crystal & symmetry & case & theory & result \\
\hline
SnWO$_{5}$ (tin tungsten oxide) & Pmn2$_{1}$, #31 & [001] axis strained uniaxially by -2.4% & GGA-PBEsol & longest O–neighbour distance in the first coordination sphere 2.057 angstrom; strain averaged over the two transverse directions 0.663 % \\
Na$_{3}$Cu$_{5}$O$_{4}$ (sodium copper oxide) & Cm, #8 & ε$_{biax}$ = -0.8% in the (001) plane & GGA-PBEsol & longest O–neighbour distance in the first coordination sphere 1.859 angstrom \\